Simulation summary

CdN2H6F2 [#12] by r2SCAN+rVV10 → Vzz(F) -3.31 ×10²¹ V/m², F-site field-gradient asymmetry parameter 0.66
ScAgLa2Se5 [#36] by r2SCAN+rVV10 → Vzz(Ag) 10.0 ×10²¹ V/m², Ag-site field-gradient asymmetry parameter 0.27, Vzz(Sc) -2.66 ×10²¹ V/m², Sc-site field-gradient asymmetry parameter 0.39, Sc quadrupolar coupling magnitude 14.1 MHz, highest-frequency Sc NQR line 2.98 MHz
BaTi2As2O [P4/mmm] by r2SCAN → Vzz(O) -0.81 ×10²¹ V/m², O-site field-gradient asymmetry parameter 0.16, O quadrupolar coupling magnitude 0.499 MHz, highest-frequency O NQR line 0.149 MHz
Zn3Au4Ba2Ge [#115] by r2SCAN → Vzz(Ba) 1.72 ×10²¹ V/m², Ba-site field-gradient asymmetry parameter 0.47, Ba quadrupolar coupling magnitude 9.79 MHz, highest-frequency Ba NQR line 5.07 MHz, Vzz(Ge) -4.54 ×10²¹ V/m², Ge-site field-gradient asymmetry parameter 0.00
PtH2Cl6 [#15] by r2SCAN+rVV10 → Vzz(H) 2.27 ×10²¹ V/m², H-site field-gradient asymmetry parameter 0.01, H quadrupolar coupling magnitude 0.157 MHz, highest-frequency H NQR line 0.118 MHz
K2UP2O8 [#147] by r2SCAN+U → Vzz(K) -2.58 ×10²¹ V/m², K-site field-gradient asymmetry parameter 0.00, K quadrupolar coupling magnitude 3.76 MHz, highest-frequency K NQR line 1.88 MHz, Vzz(P) -2.70 ×10²¹ V/m², P-site field-gradient asymmetry parameter 0.00
CuPdNi2Sc4 [#166] by r2SCAN → Vzz(Ni) 0.06 ×10²¹ V/m², Ni-site field-gradient asymmetry parameter 0.00, Ni quadrupolar coupling magnitude 0.226 MHz, highest-frequency Ni NQR line 0.113 MHz, Vzz(Pd) -1.11 ×10²¹ V/m², Pd-site field-gradient asymmetry parameter 0.00
TiCu2Na2Se4 [#12] by r2SCAN → Vzz(Na) -0.33 ×10²¹ V/m², Na-site field-gradient asymmetry parameter 0.67, Na quadrupolar coupling magnitude 0.820 MHz, highest-frequency Na NQR line 0.440 MHz, Vzz(Cu) 0.85 ×10²¹ V/m², Cu-site field-gradient asymmetry parameter 0.19
Ta4VFe3 [Pmmm] by r2SCAN → Vzz(V) -2.52 ×10²¹ V/m², V-site field-gradient asymmetry parameter 0.21, V quadrupolar coupling magnitude 3.17 MHz, highest-frequency V NQR line 0.677 MHz
Pt8YCa3 [#160] by r2SCAN → Vzz(Y) 0.27 ×10²¹ V/m², Y-site field-gradient asymmetry parameter 0.00
W3FeLi4O12 [#3] by r2SCAN+U → Vzz(Fe) -15.1 ×10²¹ V/m², Fe-site field-gradient asymmetry parameter 0.95
B2SeS2 [I41md] by r2SCAN → Vzz(B) -0.44 ×10²¹ V/m², B-site field-gradient asymmetry parameter 0.87, B quadrupolar coupling magnitude 0.431 MHz, highest-frequency B NQR line 0.241 MHz, Vzz(Se) -34.7 ×10²¹ V/m², Se-site field-gradient asymmetry parameter 0.81